Calculated properties

Crystal & Symmetry & System & Method & Remark & Electron work function [eV] \\
\hline
intermetallic CoPtNi$_{2}$ & P4mm & (110) face, 3.7 Å film & HSE06 hybrid DFT & doubtful & 4.9 \\
MnPt$_{7}$Si$_{2}$ (manganese platinum silicide) & I4/mmm & (100) face, 7.9 Å film & GGA-PBEsol & not the ground state & 5.2 \\
SrAu$_{6}$Ge (strontium gold germanide) & R$\bar{3}$m & (11$\bar{2}$0) face, 17.1 Å film & r2SCAN meta-GGA & - & 4.8 \\
intermetallic Fe$_{5}$Ga & C2/m & (010) face, 8.0 Å film & GGA-PBEsol & - & 4.9 \\
Sc$_{2}$AlSi$_{2}$ (scandium aluminum silicide) & P4/mbm & (100) face, 9.8 Å film & DFT-LDA & - & 3.7 \\
ScZrPtPd & F-43m & (110) surface, 9.3 Å film & MS1 & - & 3.6 \\
BiAs3 & R-3m & (0001) surface, 7.3 Å film & GGA-PBEsol & doubtful & 4.5 \\
intermetallic RuIn$_{3}$ & P4$_{2}$/mnm & (100) face, 7.0 Å film & r2SCAN meta-GGA & doubtful & 4.1 \\
intermetallic Pd$_{4}$Au$_{3}$Al & I4/mmm & (100) face, 6.1 Å film & GGA-PBEsol & - & 5.2 \\
ScHf2N3 & P-3m1 & (10-10) surface, 13.7 Å film & r²SCAN+SOC & - & 4.1 \\
NbP$_{2}$ (niobium phosphide) & C2/m & (110) face, 9.0 Å film & DFT-LDA & - & 5.3 \\
CaCu4Zn4 & I4/m & (101) surface, 11.4 Å film & GGA-PBEsol & - & 4.2 \\